DFT results

bare C54-TiSi$_{2}$(001) slab, reaction Ru(PhEt)(Et-chd) → C16H21Ru* + H* (by C-H scission, with further changes of bonds; Ru(PhEt)(Et-chd) = (1-ethyl-1,4-cyclohexadiene)(ethylbenzene)ruthenium), 1.57 nm² cell, gas at 10 Pa / transition-state theory on rev-vdW-DF2//r²SCAN+rVV10 (remark: this method missed its lab check on sticking probabilities; a lower path may exist; crowded by its periodic images; other bonds change too; the slab has a lower form) / base-10 logarithm of the reverse rate coefficient in s⁻¹ at 250 °C: 10.9 / log10 of the reaction probability at 250 °C: 0.0
Mo(110) (clean surface), reaction C8H17S* + H2 → OctSH + H* at a full inhibitor layer of 1-octanethiol (bound by OctSH → C8H17S* + ½ H2; 5.9 per nm²), 1.54 nm² cell, gas at 10 Pa / transition-state theory on optB88-vdW//r²SCAN+rVV10 (remark: r2SCAN+rVV10 missed its lab check on layers' densities and losses; a higher saddle may lie on the way) / base-10 logarithm of the reverse rate coefficient in s⁻¹ at 250 °C: 8.2 / log10 of the reaction probability at 250 °C: -24.8
bare W(110), reaction MoOF4 → MoF4* + O* at a full inhibitor layer of bis(dimethylamino)dimethylsilane (bound by SiMe2(NMe2)2 → SiC4H12N* + C2H6N*; 1.3 per nm²), 1.48 nm² cell, gas at 10 Pa / transition-state theory on rev-vdW-DF2//r²SCAN+rVV10 (remark: not checked against measurements; from a constrained structure, not a true saddle; the top may be a constrained point on the way into the layer; with estimated vibrations) / base-10 logarithm of the reverse rate coefficient in s⁻¹ at 400 °C: 1.6
Cu(111) (clean surface), reaction Mn(iPr-amd)2 → C16H33MnN4* + H* (by C-H scission; Mn(iPr-amd)2 = bis(N,N'-diisopropylacetamidinato)manganese), 1.48 nm² cell, gas at 10 Pa / transition-state theory on optB88-vdW//r²SCAN+rVV10 (remark: r2SCAN+rVV10 missed its lab check on sticking probabilities; crowded by its periodic images; with estimated vibrations) / base-10 logarithm of the reverse rate coefficient in s⁻¹ at 250 °C: 7.2 / log10 of the reaction probability at 250 °C: 0.0
amorphous HfO$_{2}$ with 6.7×10¹⁴ OH/cm², reaction [C6H6N]* + Hf(OiPr)4 → OiPr* + [C6H6N]Hf(OiPr)3 (Hf(OiPr)4 = tetraisopropoxohafnium) at a full inhibitor layer of aniline (bound by aniline + OH* → C6H6N* + H2O; 4.2 per nm²), 1.19 nm² cell, gas at 10 Pa / transition-state theory on HSE06-D3(BJ)//r²SCAN+rVV10 (remark: not checked against measurements; from a constrained structure, not a true saddle; one patch of a glass that a learned potential made; with estimated vibrations) / base-10 logarithm of the reverse rate coefficient in s⁻¹ at 250 °C: 1.5 / log10 of the reaction probability at 250 °C: -17.4
pristine (100) surface of TiN, reaction MoCl5 → MoCl4* + Cl* at a full inhibitor layer of diethyl disulfide (bound by Et2S2 → 2 C2H5S*; 2.8 per nm²), 1.78 nm² cell, gas at 10 Pa / transition-state theory on r²SCAN+rVV10 (remark: not checked against measurements; from a constrained structure, not a true saddle; other bonds change too; the top may be a constrained point on the way into the layer; with estimated vibrations) / base-10 logarithm of the reverse rate coefficient in s⁻¹ at 400 °C: 4.5
Co(0001) (clean surface), reaction CoCp(CO)2 → C7H4CoO2* + H* (by C-H scission; CoCp(CO)2 = dicarbonyl(cyclopentadienyl)cobalt), 0.84 nm² cell, gas at 10 Pa / transition-state theory on r²SCAN+rVV10 (remark: this method missed its lab check on sticking probabilities; other bonds change too; with estimated vibrations) / base-10 logarithm of the reverse rate coefficient in s⁻¹ at 250 °C: 5.6
bare TaN(100), cubic phase, distorted, reaction Mo(cht)(CO)3 → C10H7MoO3* + H* (by C-H scission, on the surface's metal atoms; Mo(cht)(CO)3 = tricarbonyl(cycloheptatriene)molybdenum), 1.54 nm² cell, gas at 10 Pa / transition-state theory on r²SCAN+rVV10 (remark: this method missed its lab check on sticking probabilities; a structure isn't fully relaxed; its electronic state is in doubt; the ideal slab's distortion is peculiar to this cell) / base-10 logarithm of the reverse rate coefficient in s⁻¹ at 250 °C: 4.1
a-Al$_{2}$O$_{3}$ surface covered with fluorine at 7.2 atoms/nm², reaction HfCl4 → HfCl3* + Cl*, 1.11 nm² cell, gas at 10 Pa / transition-state theory on r²SCAN+rVV10 (remark: this method missed its lab check on sticking probabilities; an unconfirmed saddle; one patch of a glass that a learned potential made; the slab has a lower form; with estimated vibrations) / base-10 logarithm of the reverse rate coefficient in s⁻¹ at 250 °C: 8.6
Ru(0001) (clean surface), reaction C2H5S* + H2 → C2H6S + H* at a full inhibitor layer of diethyl sulfide (bound by Et2S → C2H5S* + C2H5*; 2.5 per nm²), 1.57 nm² cell, gas at 10 Pa / transition-state theory on optB88-vdW//r²SCAN+rVV10 (remark: r2SCAN+rVV10 missed its lab check on layers' densities and losses; the reference surface relaxed to a lower form) / base-10 logarithm of the reverse rate coefficient in s⁻¹ at 250 °C: 12.7 / k$_{B}$ T² d ln k$_{des}$/dT for the gaseous product at 250 °C: 0.71 eV / log10 k$_{des}$ (k$_{des}$ in s⁻¹) for the gaseous product at 250 °C: 10.8 / log10 of the reaction probability at 250 °C: -12.9
a-Si$_{3}$N$_{4}$ with an areal density of 4.3 per nm² for NH$_{2}$ and 4.3 per nm² for NH, reaction C8H18O3P* + H2 → OctPO3H2 + H* at a full inhibitor layer of octylphosphonic acid (bound by OctPO3H2 + NH2* → PC8H18O3* + NH3; 4.3 per nm²), 1.16 nm² cell, gas at 10 Pa / transition-state theory on rev-vdW-DF2//r²SCAN+rVV10 (remark: r2SCAN+rVV10 missed its lab check on layers' densities and losses; its edge-sharing tetrahedra may be unusually reactive; one patch of a glass that a learned potential made; the slab has a lower form) / base-10 logarithm of the reverse rate coefficient in s⁻¹ at 250 °C: -0.7 / k$_{B}$ T² d ln k$_{des}$/dT for the gaseous product at 250 °C: 2.01 eV / log10 k$_{des}$ (k$_{des}$ in s⁻¹) for the gaseous product at 250 °C: 1.5 / log10 of the reaction probability at 250 °C: -26.4
Co native oxide surface model: wurtzite CoO(0001), 5.7 OH/nm², all bridging, reaction O-H* + Ru(tmm)(CO)3 → O-Ru(CO)3(tmm·H)* (Ru(tmm)(CO)3 = tricarbonyl(trimethylenemethane)ruthenium) at a full inhibitor layer of butylphosphonic acid (bound by BuPO3H2 → PC4H10O3* + H*; 2.8 per nm²), 1.40 nm² cell, gas at 10 Pa / transition-state theory on r²SCAN+rVV10 (remark: not checked against measurements; a higher saddle may lie on the way; a product has no bond to the surface, and might desorb; a surface atom is drawn up, over an unknown barrier; an unconfirmed saddle; other bonds change too; the true top may be higher; with estimated vibrations) / base-10 logarithm of the reverse rate coefficient in s⁻¹ at 250 °C: 6.5
hydroxylated monoclinic ZrO$_{2}$ (-111) surface with a bridging OH density of 4.5 nm⁻², reaction [C2H3O2]* + HfCl4 → Cl* + [C2H3O2]HfCl3* at a full inhibitor layer of acetic acid (bound by AcOH + OH* → C2H3O2* + H2O; 4.5 per nm²), less one molecule per cell,, 1.33 nm² cell, gas at 10 Pa / transition-state theory on HSE06-D3(BJ)//r²SCAN+rVV10 (remark: not checked against measurements; a higher saddle may lie on the way; an unconfirmed saddle; in the adsorbed product the ligand only bridges to the surface; with estimated vibrations) / base-10 logarithm of the reverse rate coefficient in s⁻¹ at 250 °C: 7.2
disordered RuO$_{2}$ on Ru(0001) with an OH density of 3.8 nm⁻² (ruthenium native-oxide model), reaction CoCp2 → C10H9Co* + H* (by C-H scission, and then H2O leaves to the gas, taking the surface's OH with it; CoCp2 = bis(cyclopentadienyl)cobalt), 1.57 nm² cell, gas at 10 Pa / transition-state theory on optB88-vdW//r²SCAN+rVV10 (remark: r2SCAN+rVV10 missed its lab check on sticking probabilities; its electronic state is in doubt; one patch of a glass that a learned potential made) / base-10 logarithm of the reverse rate coefficient in s⁻¹ at 250 °C: 10.3 / log10 of the reaction probability at 250 °C: 0.0
bare CoSi2(111), ending in a Si-Co-Si trilayer, reaction MoCl5 → MoCl4* + Cl* at a full inhibitor layer of (dimethylamino)trimethylsilane (bound by SiMe3(NMe2) → SiC5H14N* + H*; 2.7 per nm²), 1.10 nm² cell, gas at 10 Pa / transition-state theory on rev-vdW-DF2//r²SCAN+rVV10 (remark: not checked against measurements; from a constrained structure, not a true saddle; includes a rearrangement of the surface; other bonds change too; the inhibitors move aside, over an unknown barrier; the top may be a constrained point on the way into the layer; with estimated vibrations) / base-10 logarithm of the reverse rate coefficient in s⁻¹ at 400 °C: 2.5
bare NiAl(110), reaction Ru(tmm)(CO)3 → C7H5O3Ru* + H* (by C-H scission; Ru(tmm)(CO)3 = tricarbonyl(trimethylenemethane)ruthenium), 0.92 nm² cell, gas at 10 Pa / transition-state theory on r²SCAN+rVV10 (remark: this method missed its lab check on sticking probabilities; a higher saddle may lie on the way; with estimated vibrations) / base-10 logarithm of the reverse rate coefficient in s⁻¹ at 250 °C: 6.6 / log10 of the reaction probability at 250 °C: 0.0
amorphous SiO$_{2}$ with 4.1×10¹⁴ OH/cm², reaction O-[C10H23Si]* + HfCp(NMe2)3 → O-Hf(C5H5)(NMe2)2* + [C10H23Si]NMe2 (HfCp(NMe2)3 = (cyclopentadienyl)tris(dimethylamido)hafnium) at a full inhibitor layer of (dimethylamino)dimethyl(octyl)silane (bound by SiMe2(nOct)(NMe2) + H* → SiC10H23* + C2H7N; 2.8 per nm²), 1.45 nm² cell, gas at 10 Pa / transition-state theory on optB88-vdW//r²SCAN+rVV10 (remark: not checked against measurements; a higher saddle may lie on the way; a spectator ligand has slipped on or left its metal; an unconfirmed saddle; one patch of a glass that a learned potential made; the slab has a lower form; with estimated vibrations) / base-10 logarithm of the reverse rate coefficient in s⁻¹ at 250 °C: 8.7
GaN(0001) with a mixed 3:1 OH:H$_{2}$O termination, one group on every top Ga atom, reaction O-H* + MoCl5 → O-MoCl4* + HCl, 1.05 nm² cell, gas at 10 Pa / transition-state theory on rev-vdW-DF2//r²SCAN+rVV10 (remark: this method missed its lab check on sticking probabilities; a higher saddle may lie on the way; a lower, reacted state exists; other bonds change too; the polar slab has an unscreened field; the slab has a lower form) / base-10 logarithm of the reverse rate coefficient in s⁻¹ at 250 °C: 6.8 / log10 of the reaction probability at 250 °C: -2.1
AlN(0001) with θ(NH$_{2}$) = 0.75 and θ(NH$_{3}$) = 0.25 on top-layer Al, holding the chemisorbed fragment from N-H* + MoO$_{2}$Br$_{2}$ → N-MoO$_{2}$Br* + HBr, reaction MoO2Br* + H2 → MoHO2* + HBr, 1.00 nm² cell, gas at 10 Pa / transition-state theory on optB88-vdW//r²SCAN+rVV10 (remark: not checked against measurements; an unconfirmed saddle; the adsorbed by-product has given its proton to another atom; the polar slab has an unscreened field; the precursor's own reaction is doubtful; with estimated vibrations) / base-10 logarithm of the reverse rate coefficient in s⁻¹ at 250 °C: 11.7